crystal & system & functional & remark & result \\
\hline
β-Si$_{3}$N$_{4}$(0001) with 6.0 × 10¹⁴ NH$_{2}$/cm² and 6.0 × 10¹⁴ NH/cm² & etch step (*N)2SnF2 + HF(g) → (*N)SnF3···*NH (HF adding across the Sn-N back bond; once the site has reacted with 1 HF; Sn in place of the reacting Si atom; the site also has a dative bond to *NH2), 1.50 nm² cell & HSE06-D3(BJ)//r²SCAN+rVV10 & not checked against measurements & E$_{ads}$ of the reactant (negative if bound) -0.75 eV; ΔE (separated reactants → product) -0.71 eV \\
(0001)-oriented α-quartz (SiO$_{2}$) with 9.7 × 10¹⁴ geminal surface hydroxyls per cm² & etch step (*O)SiF3 + FNO(g) → *ONO + SiF4(g) (FNO breaking the last Si-O back bond; once the site has reacted with 1 HF), 1.44 nm² cell & HSE06-D3(BJ)//r²SCAN+rVV10 with a CCSD(T) cluster correction & not checked against measurements & E$_{ads}$ of the reactant (negative if bound) -0.23 eV; E$_{rxn}$ (non-interacting products minus non-interacting reactants) 0.27 eV; reaction energy before product desorption (relative to isolated reactants) -0.14 eV \\